Computed values

| formula | space group | functional | avg. NN distance at the Sb site (2 neighbors) [Å] |
|---|---|---|---|
| Ba₃Sr₃Pb₂SbGe₃ | C2 | r2SCAN | 2.884 |